Simulation summary

compound, symmetry, theory, result
Ti2TaAlC2, "P63/mmc, hexagonal", r²SCAN, bandwidth of hyperbolic dispersion 0.00 eV; chroma √(a*² + b*²) 0.0; L* 75; a* (redness/greenness) 0.00; yellowness (b*) 0.0; lowest principal plasma energy 3.04 eV
SbSe2, "Cmc21, orthorhombic", r2SCAN+rVV10, modulus of rigidity (G) 16 GPa; Young modulus 40 GPa